TiCoNiAl (P4mm) by PET-OMat-S (machine-learned potential) (remark: without LO-TO splitting) -> ω_max(Γ) 363 1/cm